Task: estimate the r2SCAN-D4//ωB97X-D3(BJ) result for electron-impact dissociative attachment of LuF3 gas forming LuF2 and F⁻ (remark: not checked against measurements).
Answer: 0 K thermochemical limit for the reaction 3.14 eV

Task: estimate the PBE0-D3(BJ)//ωB97X-D3(BJ) result for the gas-phase dissociative electron attachment e⁻ + GaMe2(SiMe3) → GaMe2⁻ + SiMe3 (remark: not checked against measurements).
Answer: 0 K thermochemical limit for the reaction 1.96 eV

Q: What does ωB97M-V//ωB97X-D3(BJ) give for the gas-phase dissociative ionization e⁻ + WOCl4(SMe2) → WOCl4 + Me2S⁺ + 2 e⁻ (remark: not checked against measurements)?
A: The 0 K thermochemical limit for the reaction is 9.30 eV.

Q: What does B2GP-PLYP-D3(BJ)//ωB97X-D3(BJ) give for the GeH2I⁺ + H + 2e⁻ channel in electron ionization of gaseous GeH3I (remark: not checked against measurements)?
A: The 0 K thermochemical limit for the reaction is 10.99 eV.

Q: What does r2SCAN-D4//ωB97X-D3(BJ) give for the gas-phase dissociative ionization e⁻ + MoCp2Cl2 → MoCpCl2⁺ + Cp + 2 e⁻ (remark: not checked against measurements)?
A: The 0 K thermochemical limit for the reaction is 9.45 eV.

Task: estimate the ωB97M-V//ωB97X-D3(BJ) result for the gas-phase dissociative ionization e⁻ + TaF5(py) → TaF4(py) + F⁺ + 2 e⁻ (py: pyridine) (remark: not checked against measurements).
Answer: 0 K thermochemical limit for the reaction 23.72 eV

Q: What does PBE0-D3(BJ)//ωB97X-D3(BJ) give for the gas-phase ion-pair formation e⁻ + InCl3(thf) → InCl2(thf)⁺ + Cl⁻ + e⁻ (thf: tetrahydrofuran) (remark: not checked against measurements)?
A: The 0 K thermochemical limit for the reaction is 7.14 eV.

Task: estimate the ωB97M-V//ωB97X-D3(BJ) result for the gas-phase dissociative ionization e⁻ + IrH(chd) → IrH + chd⁺ + 2 e⁻ (chd: 1,3-cyclohexadiene) (remark: not checked against measurements).
Answer: 0 K thermochemical limit for the reaction 10.80 eV

Q: What does PBE0-D3(BJ)//ωB97X-D3(BJ) give for the SiFCl2⁺ + Cl + 2e⁻ channel in electron ionization of gaseous SiFCl3 (remark: not checked against measurements)?
A: The 0 K thermochemical limit for the reaction is 12.94 eV.

Q: What does B2GP-PLYP-D3(BJ)//ωB97X-D3(BJ) give for the gas-phase ion-pair formation e⁻ + SiMeBr2 → SiBr2⁻ + CH3⁺ + e⁻ (remark: not checked against measurements)?
A: The 0 K thermochemical limit for the reaction is 10.39 eV.

Q: What does ωB97M-V//ωB97X-D3(BJ) give for the gas-phase ion-pair formation e⁻ + HfCp(NMe2) → HfCp⁺ + NMe2⁻ + e⁻ (remark: not checked against measurements; spin-contaminated; a ground state's spin is unsure)?
A: The 0 K thermochemical limit for the reaction is 9.36 eV.

Task: estimate the B2GP-PLYP-D3(BJ)//ωB97X-D3(BJ) result for the gas-phase dissociative electron attachment e⁻ + ZnCl(iPr-amd) → Zn(iPr-amd)⁻ + Cl (iPr-amd: N,N'-diisopropylacetamidinato) (remark: not checked against measurements).
Answer: 0 K thermochemical limit for the reaction 3.70 eV

Q: What does B2GP-PLYP-D3(BJ)//ωB97X-D3(BJ) give for dissociative electron capture by gaseous IrHF to give IrF⁻ and atomic hydrogen (remark: not checked against measurements; a ground state's spin is unsure)?
A: The 0 K thermochemical limit for the reaction is 1.07 eV.

Q: What does PBE0-D3(BJ)//ωB97X-D3(BJ) give for dissociative electron capture by gaseous ZrCl3(OSiH3) to give ZrCl2(OSiH3)⁻ and atomic chlorine (remark: not checked against measurements)?
A: The 0 K thermochemical limit for the reaction is 3.93 eV.

Q: What does B2GP-PLYP-D3(BJ)//ωB97X-D3(BJ) give for the gas-phase dissociative electron attachment e⁻ + MoCl2(NMe2) → MoCl(NMe2)⁻ + Cl (remark: not checked against measurements; a ground state's spin is unsure)?
A: The 0 K thermochemical limit for the reaction is 3.37 eV.

Q: What does ωB97M-V//ωB97X-D3(BJ) give for the gas-phase dissociative electron attachment e⁻ + AlMe(SiMe3) → Al(SiMe3)⁻ + CH3 (remark: not checked against measurements)?
A: The 0 K thermochemical limit for the reaction is 1.67 eV.